{"formula": "amorphous Hf0.5Zr0.5O2/amorphous SiO2 heterostructure", "case": "Zr atom (bonded to 6 O at 2.03 to 2.44 Å; 2.1 Å from the defect's centre; 4.8 Å into the amorphous Hf0.5Zr0.5O2 from the other interface) at an O vacancy (charge 0; 5.6 Å into the amorphous Hf0.5Zr0.5O2 from the interface) in a stack", "xc": "r2SCAN ΔSCF on HSE06 geometries", "remark": "atoms' shifts narrowly missed their lab check; one small model of the interface; includes a wider rearrangement of the stack", "Zr 3d chemical shift relative to the same atom in the absence of the defect [eV]": -1.37}